Computed values

Compound & Case & Method & Remark & Ge 2p BE shift vs. the same atom without the defect [eV] \\
\hline
GeO2/Ge(001) interface & Ge atom (bonded to 4 O at 1.71 to 1.85 Å; 2.3 Å from the defect's centre; 3.3 Å into the amorphous GeO2 from the interface) at interstitial H (charge +1; 1.7 Å into the amorphous GeO2 from the interface) in a stack & r²SCAN ΔSCF on HSE06 geometries & atoms' shifts narrowly missed their lab check; one small model of the interface & 0.91 \\